Calculated properties

When MoO2Cl2 adsorbed on Ru(0001), with a quarter layer of O in hcp hollows (2×2) (1.01 nm² cell, gas at 10 Pa) is calculated with transition-state theory on r2SCAN+rVV10 (remark: not checked against measurements), the log10 of the equilibrium site occupancy (fraction of sites) by the intact molecule at 250 °C, neglecting reactions is 0.0.

We ran DD-PBE0 on Cl on O's site in amorphous In-Ga oxide (In:Ga = 1:1) (Fermi level at the conduction band minimum, against ½Cl2 and ½O2) (remark: a learned potential made the glass; not checked against measurements) and found that its standard deviation of the site-dependent formation energy for the charge state q = +1 is 0.26 eV.

When the loss of one H atom from adsorbed CH3CH2C(O)CHCHCCHCH to the Mo(110) surface, leaving CH3CH2C(O)CCHCCHCH* and H* is calculated with RPBE//rev-vdW-DF2 (remark: not checked against measurements), the ΔEr (each adsorbed species calculated separately) is -0.52 eV.

We ran r²SCAN on an O atom (neighbours Zn at 1.93 Å (which has 3 O), Zn at 2.02 Å (4 O), In at 2.10 Å (5 O), In at 2.25 Å (6 O); 2.25 Å from the defect) at an O vacancy (charge +2; the missing O was bonded to 1 In and 3 Zn; nearest metals Zn at 1.9 Å, Zn at 2.1 Å, In at 2.6 Å, Zn at 2.9 Å and Ga at 3.3 Å) in melt-quenched amorphous InGaZnO4 (quench rate 270 K/ps) (remark: such values missed their lab check; a learned potential made the glass; includes a lasting rearrangement of the glass) and found that its C_Q(¹⁷O) is 2.70 MHz and its η (EFG) is 0.66.

We ran r2SCAN+rVV10 on a freestanding (111)-oriented nonpolar Pbcn HfO2 thin film with a thickness of 5 cation layers (indices based on a 4.9 × 5.7 × 5.2 Å unit cell, -3% in-plane biaxial strain, no adsorbates) (remark: not checked against measurements; the film left that phase as it relaxed, and what it became depends on the search) and found that its interlayer separation Δz between cation planes 1 and 2 (plane 1 at the surface, two-face average) is 2.888 Å and its interlayer separation Δz between cation planes 2 and 3 (plane 1 at the surface, two-face average) is 2.933 Å.

We ran HSE06 on r2SCAN geometries on an In atom (neighbours O at 2.01, 2.13, 2.19 and 2.22 Å; nearest metal Ga at 2.86 Å; 1.91 Å from the defect) with the most spin in its sphere at an O vacancy (charge +1; the missing O was bonded to 3 In and 1 Ga; nearest metals In at 1.9 Å, In at 2.3 Å, In at 2.5 Å, Ga at 2.8 Å and In at 3.8 Å) in amorphous In-Ga-Zn oxide (In:Ga:Zn = 3:2:1) (remark: not checked against measurements; a learned potential made the glass; it may ionize in a larger cell; this method's Ga and In couplings were 30 to 70% too small in two measured radicals; the isotropic part lacks core polarization; this form is never the stable one in HSE06) and found that its isotropic hyperfine constant A_iso of ¹¹⁵In is 2456 MHz, its ¹¹⁵In hyperfine interaction along the principal axis of weakest coupling is 2388 MHz, its second-strongest principal hyperfine coupling to the indium-115 nucleus is 2393 MHz and its principal hyperfine parameter Aii of ¹¹⁵In (largest in magnitude) is 2587 MHz.

When the surface reaction SiH3SiH2SiH2(ad) → SiH3SiH2(ad) + SiH2(ad) on Si-terminated MoSi2(10-11) (hexagonal phase) is calculated with optB88-vdW//rev-vdW-DF2 (remark: not checked against measurements; a bond is so stretched that an adsorbate may be little more than its pieces), the ΔEr (each adsorbed species calculated separately) is -0.44 eV.

When interstitial Fe in zinc-blende SiGe (space group F-43m) (an ordered alloy, charge 0, spin 1, about Td symmetry, nucleus: Si with 4 Ge at 2.40 to 2.42 Å and 1 Fe at 2.42 Å, 2.42 Å from the atom with the most spin, mean of 4 alike) is calculated with DD-PBE0 on HSE06 geometries, the N↑ − N↓ in the atom's Voronoi cell is 0.017 electrons.